{"formula": "BaAgSeF", "sg": "P4/nmm, #129", "xc": "DFT-r2SCAN", "volume [Å³ per atom]": 22.5}